{"formula": "chalcopyrite silver indium telluride", "case": "Ag-site Rh, 1-in-10 replacement", "xc": "DFT (r2SCAN)", "lattice constant a [Å]": 6.500, "c lattice constant [Å]": 12.81, "mean distance between the dopant and its 4 nearest neighbours [Å]": 2.621, "relative variation of the volume per atom [%]": -0.781}
{"formula": "CrRh3", "sg": "#221", "case": "Rh-site As, 1-in-24 replacement", "xc": "DFT-PBEsol", "lattice constant a [Å]": 3.745, "mean distance between the dopant and its 12 nearest neighbours [Å]": 2.674, "relative variation of the volume per atom [%]": 0.485}
{"formula": "Mo2S3Te", "case": "Mo-site Re (next to 4 S and 2 Te) in a sheet, 1-in-12 replacement", "xc": "DFT (r2SCAN)", "lattice constant a [Å]": 3.278, "b lattice parameter [Å]": 5.659, "thickness between the outermost atoms [Å]": 3.474, "mean distance between the dopant and its 6 nearest neighbours [Å]": 2.484, "change in the in-plane area per atom [%]": 0.499}
{"formula": "Cd2Zn2S3Se", "sg": "#160", "xc": "DFT (r2SCAN)", "lattice constant a [Å]": 4.021, "c lattice constant [Å]": 39.78}
{"formula": "WP2", "sg": "C2/m", "case": "Ta substituting for W, 1 in 12", "xc": "DFT (r2SCAN)", "lattice constant a [Å]": 8.513, "b lattice parameter [Å]": 3.203, "c lattice constant [Å]": 7.465, "mean distance between the dopant and its 11 nearest neighbours [Å]": 2.711, "relative variation of the volume per atom [%]": 0.742}
{"formula": "TiSn3S4Te4", "sg": "C2/m", "xc": "DFT (r2SCAN)", "lattice constant a [Å]": 12.87, "b lattice parameter [Å]": 8.657, "c lattice constant [Å]": 7.231}
{"formula": "FeCo2PtN", "sg": "#123", "xc": "DFT (r2SCAN)", "lattice constant a [Å]": 3.764, "c lattice constant [Å]": 3.898}
{"formula": "ZrSnSe4", "sg": "#31", "xc": "r²SCAN+D3(BJ)", "lattice constant a [Å]": 3.791, "b lattice parameter [Å]": 6.685, "c lattice constant [Å]": 12.45}